1. In diffusion along the coincidence interface of Cu(111) with β-Si3N4(0001), matched at 9:1 surface cells, rotated by 0°, Si3N4 strained by -0.3% and -0.3%: RPBE (remark: the same calculation in r2SCAN missed its lab check; an idealized interface) energy of In in the substitutional position above its ground-state configuration there 0.00 eV, ΔE(In_Cu–V_Cu) vs. the lowest-energy In configuration there 0.17 eV, relative energy of the In interstitial or interstitialcy, referenced to the most stable In state there 0.35 eV
2. reaction Ni(EtCp)2* → Ni(EtCp)* + (EtCp)* on Ni/Si-terminated NiSi(111) precovered with 5.2 Cl per nm², 1.54 nm² cell: r2SCAN+rVV10//rev-vdW-DF2 (remark: the same calculation in rev-vdW-DF2 missed its lab check on clean surfaces' barriers; the layer rearranges into a higher form than its reference, and a lower one may exist; the search may have missed a lower arrangement of the layer; a lower path may have been missed; any barrier to entering the layer is left out; DFT didn't follow the whole path; the saddle is mainly another motion than the bond's breaking) E_TS relative to the gas-phase reactant -0.28 eV
3. amorphous indium gallium oxide with an atomic In:Ga ratio of 1:5, O atom (bonded to 1 In and 2 Ga; 3.53 Å from the defect) at an O vacancy (charge 0; the missing O was bonded to 1 In and 2 Ga; nearest metals Ga at 1.5 Å, In at 1.8 Å, Ga at 2.3 Å, Ga at 3.2 Å and Ga at 3.4 Å): DFT (r2SCAN) (remark: such values missed their lab check; a learned potential made the glass) ¹⁷O quadrupolar coupling constant C_Q 5.65 MHz, EFG asymmetry parameter η 0.49
4. (-111) crystal plane of beta-phase ZrF4, as a surface, ligand transfer F* + Ga(NMe2)3 → NMe2* + GaF(NMe2)2, which hands NMe2 to a top Zr atom (originally bonded to 6 F), 1.80 nm² cell: RPBE//r2SCAN+rVV10 (remark: r2SCAN+rVV10 missed its lab check on barriers; a higher saddle may lie on the way; a lower path may exist; a more strongly bound state lies off this path) max_(i<j) (E_j − E_i) along the reaction path, including desorption 1.12 eV
5. trivalent silicon defect bonded to three oxygen atoms near the interface of SiO2 on the polar faces of 4H-SiC, 4.6 Å into the amorphous SiO2 from interface 1, the Si face, (0001), of 4H-SiC against SiO2, total charge 0, reaction: Si-H + H2S → Si-SH + H2: r2SCAN+rVV10 (remark: one path at one site in one model; an end point may not be fully relaxed; the path dips below its end; the products have a lower arrangement; not checked against measurements) reverse reaction barrier 2.23 eV, reaction energy, ΔE -0.25 eV
6. m-hafnia, complex of a Nb dopant on a Hf site and the Hf vacancy, charge -3, atom: O with 1 Nb at 1.85 Å and 1 Hf at 2.02 Å, 1.9 Å from the defect: r2SCAN ΔSCF (remark: such values missed their lab check) O 1s XPS chemical shift vs. the equivalent site in the defect-free crystal -0.76 eV, O 1s core-level shift with respect to the site-averaged pristine bulk value -1.00 eV, initial-state O 1s binding-energy shift with respect to the corresponding site in the pristine crystal -0.39 eV, core-hole screening component of the oxygen 1s XPS chemical shift vs. the same crystallographic site in the defect-free crystal -0.37 eV
7. bixbyite In2O3 (space group Ia-3), vacancy of In next to a vacancy of O, on the In site with 6 O neighbours at a mean 2.19 Å, net spin 1 μB at charge 0 and 0 μB at charge -1: DD-r2SCAN (remark: one charge is never the lowest (negative U); such values missed their lab check) structural relaxation energy of the q = 0 state from the atomic positions of the q = -1 state 1.15 eV, Huang–Rhys factor on the q = 0 potential energy surface, starting from the q = -1 structure 38, effective phonon energy ħΩ in charge state 0, along the 0/-1 configuration coordinate 26 meV, structural relaxation energy of the q = -1 state from the atomic positions of the q = 0 state 1.25 eV, Huang–Rhys factor on the q = -1 potential energy surface, starting from the q = 0 structure 37, effective phonon energy ħΩ in charge state -1, along the 0/-1 configuration coordinate 30 meV
8. one additional Co atom in an amorphous SiOₓ network with x = 1.5, charge 0, mean over cells: DFT (r2SCAN) (remark: not checked against measurements; the glass is a bond-switching model) ΔE‡ for 10 Å migration from the lowest-energy site 1.77 eV
9. gas-phase dissociative ionization e⁻ + ScH(iPr)2 → ScH(iPr)⁺ + iPr + 2 e⁻: CCSD(T)//ωB97X-D3(BJ) (remark: not checked against measurements) minimum energy thermochemically required for the reaction at 0 K 8.50 eV
10. hexagonal lanthana (space group P-3m1), complex of a Si dopant on a La site and a Si dopant on a La site, charge 0: DFT (r2SCAN) (remark: such values missed their lab check, which had only other elements) initial-state ΔE_B(La 3d), defective minus perfect crystal, for a single atom 3.4 Å from the defect centre (lower signed value of 2 site types there) -0.01 eV, initial-state La 3d core-level binding energy shift relative to the pristine crystal for an atom 3.4 Å from the defect center (higher value of 2 inequivalent site types at that distance) 0.05 eV, mean La 3d BE shift vs. defect-free bulk in the initial-state approximation (2 atoms 4.7 Å from the defect centre, lower-valued of 2 groups at this distance) 0.05 eV, lanthanum 3d initial-state chemical shift in binding energy, referenced to the perfect lattice and averaged over the 2 atoms in the higher-valued of 2 distinct sets lying 4.7 Å from the centre of the defect 0.09 eV
11. trimolybdenum silicide (space group Pm-3n), vacancy-mediated Na diffusion, on Mo's site, paired with a vacancy of Mo, rich limits set by the pure elements or spontaneous vacancies, ignoring other compounds: RPBE on r2SCAN geometries (remark: the same calculation in r2SCAN missed its lab check; diffusion in real samples may be far faster) diffusion activation energy at the equilibrium vacancy concentration under Mo-rich conditions 4.29 eV, diffusion activation energy at the equilibrium vacancy concentration under Si-rich conditions 3.88 eV
12. amorphous indium zinc oxide with an atomic In:Zn ratio of 2:1, O atom (neighbours Zn at 1.96 Å (which has 4 O), In at 2.16 Å (5 O), In at 2.31 Å (5 O), In at 2.38 Å (6 O); 2.37 Å from the defect) at an O vacancy (charge +2; the missing O was bonded to 4 In; nearest metals In at 2.0 Å, In at 2.1 Å, In at 2.3 Å, In at 2.6 Å and In at 3.4 Å), 1 eV broadening, energy scale calibrated to ZnO's measured peak: r2SCAN with a full core hole (remark: not checked against measurements; a learned potential made the glass) O K-edge σ_abs at peak 1 of 3 0.93 Mb, σ_peak (O K-edge, 2nd of 3 peaks) 0.63 Mb, photoabsorption cross-section σ at the 3rd of 3 O K-edge peaks 0.38 Mb
13. amorphous multicomponent oxide with In, Ga and Zn cations in a mole ratio of 2:1:2, O atom (bonded to 2 In and 2 Zn; 2.92 Å from the defect) at interstitial H (charge +1; as a hydroxyl; nearest metals Zn at 2.4 Å, Zn at 2.5 Å, Zn at 2.5 Å, In at 2.6 Å and In at 3.0 Å): DFT (r2SCAN) (remark: not checked against measurements; a learned potential made the glass; includes a lasting rearrangement of the glass; without the cell's charged background, about 0.2 eV higher per unit of positive charge; with the core hole its sign may differ) initial-state ΔBE(O 1s) vs. the O mean in the defect-free film -0.19 eV, initial-state O 1s core-level binding energy shift relative to the same atom in the defect-free structure -0.03 eV
14. N3≡Ga• + OH near the polar-face Si3N4/GaN interface, 0.6 Å into the GaN from interface 1, the Ga face, (0001), of GaN against Si3N4: hybrid DFT (HSE06) (remark: one site in one model; the defect moves or rebonds away from this site; the site was built around H, so may be tight; a lower structure may be missing; the passivant also bonds to other atoms; its depth differs with its charge; not checked against measurements) binding energy (positive if bound) relative to a free OH radical, Fermi level at the CBM of GaN 4.36 eV
15. vacant O site near the interface of the Hf0.5Zr0.5O2/SiO2 stack on the (001) face of Si, 3.6 Å into the amorphous Hf0.5Zr0.5O2 from interface 2, the first interface of SiO2 with Hf0.5Zr0.5O2, at a site bonded to 1 Hf + 3 Zr: TASK (remark: one site in one model; one charge is only metastable; the glass itself may hold the carrier; the defect moves or rebonds away from this site; a nearby site is lower; a lower state of another sort isn't counted; not converged with the cell's size; a lower structure may be missing; the same calculation in HSE06 missed its lab check) Fermi energy relative to the Si VBM at which charge states +2 and +1 are equally stable 1.12 eV
16. amorphous In-Zn oxide (In:Zn = 5:1), O atom (bonded to 3 In and 1 Zn at 2.12 to 2.32 Å), defect-free, quenched sample 7: LAK on r2SCAN geometries (remark: such values missed their lab check; a learned potential made the glass) ¹⁷O quadrupolar coupling constant C_Q 3.38 MHz